BaZrMoN4 in P21/m by DFT-r2SCAN -> elastic constant (C46) -10.2 GPa